Compound	Functional	Remark	Result
tetragonal SrWO4 (001)/tetragonal SrZnF4 (001) interface	r2SCAN+rVV10 with HSE06 band edges	-	valence band offset of SrWO4 with respect to SrZnF4 1.75 eV; conduction band offset of SrWO4 with respect to SrZnF4 0.0426 eV
cubic NaBr (110)/tetragonal CuAlTe2 (110) interface	r2SCAN+rVV10 with HSE06 band edges	-	valence band offset of NaBr with respect to CuAlTe2 -3.16 eV; conduction band offset of NaBr with respect to CuAlTe2 0.0667 eV
cubic RbF (100)/tetragonal ThOS (001) interface	r2SCAN+rVV10 with HSE06 band edges	-	valence band offset of RbF with respect to ThOS -1.64 eV; conduction band offset of RbF with respect to ThOS 4.26 eV
cubic NaI (100)/cubic SnTe (100) interface	r2SCAN+rVV10 with HSE06 band edges	-	valence band offset of NaI with respect to SnTe -2.40 eV; conduction band offset of NaI with respect to SnTe 1.81 eV
Fm-3m LiBr(100) on P-3m1 Sm2O2Se(01-11)	r2SCAN+rVV10 with HSE06 band edges	4f levels left out	valence band offset of LiBr with respect to Sm2O2Se -1.47 eV; conduction band offset of LiBr with respect to Sm2O2Se 1.69 eV
trigonal CaMg2N2 (0001)/rhombohedral RbHoSe2 (10-14) interface	r2SCAN+rVV10 with HSE06 band edges	4f levels left out	valence band offset of CaMg2N2 with respect to RbHoSe2 0.487 eV; conduction band offset of CaMg2N2 with respect to RbHoSe2 1.23 eV
cubic ZnSe (110)/tetragonal LaSF (001) interface, lattice match 2	r2SCAN+rVV10 with HSE06 band edges	-	valence band offset of ZnSe with respect to LaSF 1.20 eV; conduction band offset of ZnSe with respect to LaSF 1.19 eV
cubic BaO (100)/orthorhombic Sr2Sn (001) interface	r2SCAN+rVV10 with HSE06 band edges	-	valence band offset of BaO with respect to Sr2Sn -3.23 eV; conduction band offset of BaO with respect to Sr2Sn -0.534 eV
Fm-3m LiBr(100) on C2/c CaGa4O7(110)	r2SCAN+rVV10 with HSE06 band edges	-	valence band offset of LiBr with respect to CaGa4O7 0.776 eV; conduction band offset of LiBr with respect to CaGa4O7 2.42 eV
Ia-3 Sc2O3(100) on Pbca HfO2(001)	r2SCAN+rVV10 with HSE06 band edges	-	valence band offset of Sc2O3 with respect to HfO2 0.587 eV; conduction band offset of Sc2O3 with respect to HfO2 0.263 eV
I41/amd TiO2(101) on I4/mcm Ba3SiO5(112), fit 2	r2SCAN+rVV10 with HSE06 band edges	-	valence band offset of TiO2 with respect to Ba3SiO5 -2.35 eV; conduction band offset of TiO2 with respect to Ba3SiO5 -3.70 eV
tetragonal Ba2ZrO4 (001)/cubic SrTiO3 (100) interface	r2SCAN+rVV10 with HSE06 band edges	-	valence band offset of Ba2ZrO4 with respect to SrTiO3 -0.119 eV; conduction band offset of Ba2ZrO4 with respect to SrTiO3 1.16 eV